Task: estimate the HSE06 ΔSCF on r2SCAN+rVV10 geometries result for an F atom (bonded to Mo) of intact adsorbed MoF6 on hydroxylated α-Al$_2$O$_3$(0001) slab carrying 15.3 bridging OH groups per square nanometer of surface (coverage 0.73 per nm²) (remark: its lab check passed, but had no case like this; a bond of the surface opens; less sure, as electrons probably drifted into a level that the hole pulls down; a charge-transfer final state, so the main line may lie higher).
Answer: fluorine 1s ionisation energy referred to the adsorbate-free surface's vacuum level after calibration against a single measured line 689.54 eV